Simulation summary

bare Cu(111) versus amorphous SiO2 with 4.1 OH per nm², initial uptake of tetraisopropoxohafnium after the inhibitor butanethiol (100 Pa; a layer with a one-molecule gap in each cell wherever it stays), precursor at 10 Pa
functional: transition-state theory on optB88-vdW//r2SCAN+rVV10 (no better than guessing on published processes)
remark: r2SCAN+rVV10 missed its lab check on sticking probabilities; first steps on ideal surfaces, not a film's selectivity; one patch of a glass that a learned potential made; the slab has a lower form; this approach missed its lab check on selectivity; uptake on Cu(111) may be too high
log10 of the relative uptake rate on Cu(111) versus SiO2 at 150 °C: -14.8
log10 of the relative uptake rate on Cu(111) versus SiO2 at 250 °C: -13.5